crystal; symmetry; system; theory; result
Bi3La4Sb; P2/c; -; r²SCAN+rVV10; "plasma frequency 0.98 eV; rms Fermi velocity 4.10 ×10⁵ m/s; resistivity times mean free path 220 ×10⁻¹⁶ Ω m²; lowest plasma frequency 0.96 eV; highest plasma frequency 1.03 eV; resistivity times mean free path along best axis 203 ×10⁻¹⁶ Ω m²"
CrAg2SrF8; P2/m; -; r²SCAN+U; formation energy -2.58 eV/atom
VSn2NaBr8; P2/m; -; r²SCAN+U+rVV10; calculated band gap 0.75 eV
La2PdAu2; C2/m; -; r2SCAN; "field gradient Vzz (Pd) -13.0 ×10²¹ V/m²; field gradient's asymmetry (Pd) 0.70; quadrupole coupling size (Pd) 207 MHz; highest NQR line (Pd) 57.4 MHz"
YScCu; P-62m; -; r2SCAN; "nearest neighbours (Sc–Cu) 2.60 Å; nearest neighbours (Y–Cu) 2.81 Å"
MgVRuIr; F-43m; 99Ru Mössbauer spectrum; r2SCAN; "isomer shift against Ru metal (Ru) -0.22 mm/s; quadrupole coupling (Ru) 0.00 mm/s"
Hg2Cs3Cl2F5; I4/mmm; -; r²SCAN+rVV10; "gap slope with pressure 14.3 meV/GPa; calculated gap slope with log volume -0.48 eV; hydrostatic bulk modulus 33.5 GPa"
Ga2Pd4FeMn; P4/mmm; -; r2SCAN; "resistivity times mean free path along worst axis 11.3 ×10⁻¹⁶ Ω m²; spin polarisation of current 59 %"
YLuO3; C2; -; r2SCAN; elastic constant (C46) -0.3 GPa
BiGaPt5; P4/mmm; -; r2SCAN; "unscreened plasma energy of free electrons 2.87 eV; least unscreened plasma energy over polarisations 2.77 eV; lowest plasmon 22.44 eV; plasmonic quality −ε1/ε2 at 633 nm 0.17; sunlight absorbed by an opaque piece 35 %; daylight through a 10 nm film 14 %"
YIn2Al; P4/mmm; -; r2SCAN; "mean Bader charge (Y) 1.41 e; mean Bader charge (In) -0.57 e; mean Bader charge (Al) -0.28 e"
AlIn2MgSr; I-4m2; -; r2SCAN; "elastic constant (C11) 84.0 GPa; elastic constant (C12) 25.4 GPa; elastic constant (C13) 23.5 GPa; elastic constant (C33) 98.9 GPa; elastic constant (C44) 36.8 GPa; elastic constant (C66) 28.2 GPa"
Ru2SrP2; I4/mmm; -; r2SCAN; mean interband ε2 from 800 to 2500 nm 11
Sr4GeS5; I4; -; r²SCAN+rVV10 shifted to the HSE06 gap; "refractive index at 589 nm (across c) 2.44; refractive index at 589 nm (along c) 2.37"
In2Mg5Sc; Amm2; -; r2SCAN; "unscreened plasma energy of free electrons 4.45 eV; least unscreened plasma energy over polarisations 4.21 eV; lowest plasmon 11.76 eV; plasmonic quality −ε1/ε2 at 633 nm 0.61; sunlight absorbed by an opaque piece 30 %; daylight through a 10 nm film 21 %"
Sr3LaBi4Cu2O12; P1; -; r²SCAN+U+rVV10; states at the Fermi level 0.098 per eV per atom